Computed values

wurtzite ZnO, silicon–vacancy complex (Si_Zn–V_O), total magnetic moment 1 μB for q = +3 and 0 μB for q = +2 | DD-r2SCAN (remark: one charge is never the lowest (negative U); the pair isn't bound at some charges; such barriers missed their lab check, and real ones can be far lower) | non-radiative electron-capture barrier by Marcus theory, starting from charge state +3 0.07 eV | classical hole trapping barrier from configuration-coordinate potential energy curves, defect charge +2 before capture 0.11 eV | nonradiative hole capture barrier in the Marcus approximation, charge state +2 before capture 0.11 eV
C (Fd3̄m), tin–hydrogen complex (Sn_C–Hᵢ), total magnetic moment 0 μB for q = +1 and 1 μB for q = 0 | DD-r2SCAN (remark: the pair isn't bound at some charges; other motions may carry the capture; one vibration describes it poorly; such barriers missed their lab check, and real ones can be far lower) | nonradiative hole capture barrier in the Marcus approximation, charge state 0 before capture 0.47 eV